DFT results

Q: What does DFT (r2SCAN) give for the 99Ru nuclear gamma resonance (NGR) spectrum of Sc4ZrRu5 [P4/mmm]?
A: The average isomer shift relative to Ru metal is -0.11 mm/s.

Q: What does DFT (r2SCAN) give for the 99Ru nuclear gamma resonance (NGR) spectrum of Zr6VRu5 [Immm]?
A: The average isomer shift relative to Ru metal is -0.03 mm/s.

Task: estimate the DFT (r2SCAN) result for the 99Ru nuclear gamma resonance (NGR) spectrum of V6Ru5Pt [Cmmm].
Answer: average isomer shift relative to Ru metal 0.04 mm/s

Q: What does DFT (r2SCAN) give for the 99Ru nuclear gamma resonance (NGR) spectrum of Ta4Ru5In [P4/mmm]?
A: The average isomer shift relative to Ru metal is -0.15 mm/s.

Task: estimate the DFT (r2SCAN) result for the 99Ru Mössbauer spectrum of Ru3Rh6Pt2 [P-1].
Answer: average isomer shift relative to Ru metal -0.11 mm/s

Q: What does DFT (r2SCAN) give for the 99Ru nuclear gamma resonance (NGR) spectrum of Ru [P63/mmc]?
A: The average isomer shift relative to Ru metal is 0.04 mm/s.

Task: estimate the DFT (r2SCAN) result for the 99Ru nuclear gamma resonance (NGR) spectrum of V2CrRu3 [Cmmm].
Answer: average isomer shift relative to Ru metal 0.04 mm/s

Task: estimate the DFT (r2SCAN) result for the 99Ru nuclear gamma resonance (NGR) spectrum of CoRu3Ga4 [P4/mmm].
Answer: average isomer shift relative to Ru metal -0.58 mm/s

Task: estimate the DFT (r2SCAN) result for the 99Ru nuclear gamma resonance (NGR) spectrum of Ca2LaRuO6 [P-1].
Answer: average isomer shift relative to Ru metal 0.07 mm/s

Q: What does DFT (r2SCAN) give for the 99Ru nuclear gamma resonance (NGR) spectrum of Er3Ru4Si12 [Cmce]?
A: The average isomer shift relative to Ru metal is -0.27 mm/s.

Task: estimate the DFT (r2SCAN) result for the 99Ru nuclear gamma resonance (NGR) spectrum of Zr5Ru4Ag [P4/mmm].
Answer: average isomer shift relative to Ru metal -0.02 mm/s

Q: What does r2SCAN+rVV10 give for the 99Ru nuclear gamma resonance (NGR) spectrum of ordered Rb0.5K0.5RuS2 [C2]?
A: The average isomer shift relative to Ru metal is -0.29 mm/s.